DFT results

Compound; Space group; Case; Functional; Remark; Result
AgZn₂InS₄; I-42m, No. 121; Sn on the In site, in the growth that favours it most; r2SCAN with HSE06 band edges; further charges may be stable; formation energy with Fermi level in mid gap 0.30 eV
rutile SnO₂; -; diffusion of the N_O-V_O complex, q=+1; r²SCAN; this method missed its lab check; migration barrier (along [0 0 1]) 1.96 eV
Ba₂AgSb; Fm-3m, No. 225; H interstitial, in the growth that favours it most; r2SCAN+rVV10 with HSE06 band edges; -; "formation energy with Fermi level at valence band top (charge +1) 0.91 eV; formation energy with Fermi level at valence band top (charge 0) 1.37 eV; formation energy with Fermi level at valence band top (charge -1) 1.62 eV"
Hf2Ga3; Fdd2; dilute Mn solute; r²SCAN; "it replaces Ga; with a chemical potential of -0.39 eV for the replaced atom"; heat of solution from its element 0.13 eV
GaP; -; Sn migration by the interstitial mechanism, zinc-blende, charge 0; RPA+ on HSE06's orbitals; -; migration barrier (in all three dimensions) 1.06 eV
AgCuHgSnTe₄; I-4, No. 82; (0 0 1) slab, HgSn-terminated, with 2 Te beneath; r2SCAN+rVV10; -; work function 4.28 eV
ordered Ga₀.₇₅Al₀.₂₅P; P-43m, No. 215; P monovacancy; r2SCAN with HSE06 band edges; further charges may be stable; "zero phonon line (hole capture at charge 0) 1.21 eV; relaxation energy (hole capture at charge 0) 0.49 eV; mean phonon energy (hole capture at charge 0) 21 meV; lower bound on the Huang Rhys factor (hole capture at charge 0) 23.8; classical barrier to nonradiative capture (hole capture at charge 0) 0.27 eV; emission peak if radiative (hole capture at charge 0) 0.72 eV"
Sr3W2N6; I4/mmm; (001) surface, ending in N over Sr; r²SCAN; -; outer atoms move out from slab middle (N) -0.01 Å